| formula | symmetry | theory | result |
|---|---|---|---|
| Cs2BeSnTe4 | No. 70 | r2SCAN+rVV10 | mean Bader charge (Cs) 0.80 e; mean Bader charge (Be) 1.54 e; mean Bader charge (Sn) 0.84 e; mean Bader charge (Te) -0.99 e |
| ordered In0.5Al0.5Cl3 | No. 5 | r2SCAN+rVV10 | nearest neighbours (Al–Cl) 2.33 Å; nearest neighbours (In–Cl) 2.52 Å |
| Sc5Bi2Sb2 | No. 64 | DFT-r2SCAN | nearest neighbours (Sc–Sb) 2.91 Å; nearest neighbours (Sc–Bi) 2.95 Å |
| BaCr(PO4)2 | No. 12 | r2SCAN+U | field gradient Vzz (Ba) -12.4 ×10²¹ V/m²; field gradient's asymmetry (Ba) 0.22; quadrupole coupling size (Ba) 71.0 MHz; highest NQR line (Ba) 35.8 MHz; field gradient Vzz (Cr) 6.33 ×10²¹ V/m²; field gradient's asymmetry (Cr) 0.93 |
| TiCu2Zn | No. 123 | DFT-r2SCAN | absorption of a small sphere in water (400 to 700 nm) 20 μm²/μm³; absorption of a small sphere in water (700 to 1350 nm) 5.8 μm²/μm³ |
| CuCo2Fe3(PO4)6 | No. 1 | r2SCAN+U | electrons per atom (filled shells, Cu 3d) 8.9; band centre from the Fermi level (filled shells, Cu 3d) -4.95 eV; electrons per atom (filled shells, Co 3d) 6.9; band centre from the Fermi level (filled shells, Co 3d) -4.49 eV; electrons per atom (filled shells, Fe 3d) 5.6; band centre from the Fermi level (filled shells, Fe 3d) -5.71 eV |
| C3H6LiO7P | P-1 | r2SCAN+rVV10 | electron mass (at 21° from [110]) 1.4 m_e; electron mass (at 17° from [1−10]) 5.7 m_e |
| RbGaCl4 | Pnma | r2SCAN+rVV10 | mean Bader basin volume (Rb) 29.4 Å³; mean Bader basin volume (Ga) 10.7 Å³; mean Bader basin volume (Cl) 34.1 Å³ |